Calculated properties

| formula | system | theory | remark | average length of the stretching bonds [Å] |
|---|---|---|---|---|
| fluorinated monoclinic HfO2(-111), with 18.3 F per nm² | band of the Hf-F stretch of F bonded to two Hf (mixed with the skeletal bend at Hf bonded to four F and three O; skeletal bend at Hf bonded to three F and four O; the lower in wavenumber of 2 such; 3 modes per cell), 1.3 nm² cell | rev-vdW-DF2 | - | 2.300 |
| a-SiO2 with 4.1 surface OH sites per nm² | band of the Si-O stretch of O bonded to Ru and Si (the lower in wavenumber of 2 such; one mode per cell) at the reacting site after the step O-H* + O-Ru(EtCp)* → (O)2Ru* + EtCpH (earlier: Ru(EtCp)(dmpd) binds at O-H and loses dmpd as Hdmpd; dmpd = 2,4-dimethylpentadienyl), 1.5 nm² cell | rev-vdW-DF2 | one small patch, and a learned potential made the glass; the product may have lower forms | 1.624 |